orthorhombic Na$_{2}$In (C222$_{1}$), DFT-r2SCAN optimised structure, a$_{0}$ < c$_{0}$ < b$_{0}$ by DFT-r2SCAN (remark: its Fermi surface is small, so slight doping could change this greatly) -> mean Fermi velocity 3.80 ×10⁵ m/s
hexagonal KHgAs (P6$_{3}$/mmc), r2SCAN-optimized geometry by DFT-HSE06 (remark: without dispersion, so weakly bound layers or chains may lie too far apart; its Fermi surface is small, so slight doping could change this greatly; it has a gap, or nearly one, in some functional, so may be no metal) -> mean Fermi velocity 6.44 ×10⁵ m/s
YRuSi (Pnma), r2SCAN structure, axes b < a < c by DFT-PBEsol -> mean Fermi velocity 2.82 ×10⁵ m/s
hexagonal YZnGe (P6$_{3}$/mmc), r2SCAN-optimized geometry by LAK -> mean Fermi velocity 5.96 ×10⁵ m/s
orthorhombic Ti$_{3}$Rh$_{5}$ (Pbam), r²SCAN geometry, c < a < b setting by DFT-r2SCAN -> mean Fermi velocity 3.62 ×10⁵ m/s
orthorhombic Ca$_{2}$InN (Cmcm), DFT-r2SCAN optimised structure, a$_{0}$ < c$_{0}$ < b$_{0}$ by LAK -> mean Fermi velocity 5.28 ×10⁵ m/s
hexagonal MgRh$_{6}$As$_{4}$ (P$\bar{6}$m2), r2SCAN-optimized geometry by DFT-PBEsol -> mean Fermi velocity 3.21 ×10⁵ m/s
monoclinic Zr$_{7}$As$_{4}$ (C2/m), r²SCAN geometry, b < c < a setting by r2SCAN with spin–orbit coupling -> mean Fermi velocity 2.48 ×10⁵ m/s
Zr$_{2}$InC MAX phase, r2SCAN-optimized geometry by DFT-PBEsol -> mean Fermi velocity 6.01 ×10⁵ m/s
cubic Ca$_{5}$Pd$_{6}$Ge$_{6}$ (Im$\bar{3}$m), r2SCAN-optimized geometry by r2SCAN with spin–orbit coupling -> mean Fermi velocity 6.58 ×10⁵ m/s
tetragonal ZrSiTe (P4/nmm), r2SCAN-optimized geometry by LAK (remark: without dispersion, so weakly bound layers or chains may lie too far apart) -> mean Fermi velocity 7.44 ×10⁵ m/s
trigonal SrAl$_{2}$Ge$_{2}$ (P$\bar{3}$m1), r2SCAN-optimized geometry by DFT-PBEsol (remark: it has a gap, or nearly one, in some functional, so may be no metal) -> mean Fermi velocity 5.04 ×10⁵ m/s
orthorhombic V$_{2}$IrB$_{2}$ (Pnnm), r²SCAN geometry, c < a < b setting by DFT-PBEsol -> mean Fermi velocity 3.05 ×10⁵ m/s
orthorhombic CaPdIn (Pnma), structure optimized with r2SCAN, axes chosen so that c > a > b by DFT-r2SCAN -> mean Fermi velocity 6.46 ×10⁵ m/s
tetragonal CaCo$_{2}$Si$_{2}$ (I4/mmm), r2SCAN-optimized geometry by LAK -> mean Fermi velocity 5.83 ×10⁵ m/s
orthorhombic BaAg (Pnma), r²SCAN geometry, b < c < a setting by r2SCAN with spin–orbit coupling -> mean Fermi velocity 3.85 ×10⁵ m/s